Calculated properties

We ran HSE06 on W8Ta2Hf (C2/m) (+1.5% uniaxial strain along [001]) and found that its calculated E_gap is 0.0 eV.
We ran HSE06+D3 on AgH4WNTe4 (I-4) and found that its calculated E_gap is 1.1 eV.